Computed values

With DFT (PBEsol), we obtain for the (11-20) surface of InGaAl2Sb4 in R3m (8.8 Å film) a surface energy σ of 0.53 J/m².
Calculations on the Li<sub>3</sub>LaCSe(11-20) surface in P3m1 (10.1 Å film) with DFT (PBE) yield a mean NN distance of 2.320 angstrom, a geometric slab thickness excluding atomic radii of 10.92 angstrom and a minimum distance between any two atoms of 2.039 angstrom.
Calculations on Sn5GeSi2 in I-42m with PET-OMat-S (machine-learned potential) yield a heat of formation of 0.11 eV atom⁻¹.
Calculations on Sr6GaN5 in P63/mcm with HSE06 hybrid DFT (remark: doubtful) yield a calculated width of the largest electronic gap close to E<sub>F</sub> of 1.194 eV.